(11-20)-oriented hexagonal OS2Ti2 surface (P-6m2), film thickness 8.4 Å
functional: GGA-PBE
work function: 4.23 eV

cubic CFe3In (Pm-3m), Al on the In site, with 25% aluminum
functional: GGA-PBEsol
density of states within about 0.4 eV of the Fermi level: 1.004 states/eV per atom
spin polarisation near the Fermi level: -38.80 %
net spin moment of the cell: 12.53 μB
largest spin moment on one atom: 1.113 μB

AlIn4GaTe3Se3, sheet
functional: r²SCAN
formation energy: -0.56 eV/atom

orthorhombic Pt3Si2 (Cmcm)
functional: MACE-MPA-0 (machine-learned potential)
volume: 15.3 Å³/atom

(111)-oriented L12 Ag3Au surface (Pm-3m), film thickness 9.4 Å
functional: GGA-PBEsol
remark: doubtful
density of states within about 0.2 eV of the Fermi level: 0.212 states/eV per atom

orthorhombic Si2TaY (Pmc2_1), Hf on the Ta site, with 25% hafnium
functional: revTPSS
density of states within about 0.4 eV of the Fermi level: 0.360 states/eV per atom

cubic PtZn2 (Fm-3m), neutral B interstitial, supercell of 24 atoms, under zinc-rich conditions
functional: PET-OMat-S (machine-learned potential)
formation energy: 0.58 eV

monoclinic ordered In0.8Ga0.2As0.8Sb0.2 (Cm), neutral As vacancy (site 3 of 4), supercell size: 30 atoms
functional: GGA-PBEsol
remark: doubtful
net spin moment of the cell: 0.238 μB
largest spin moment on one atom: 0.024 μB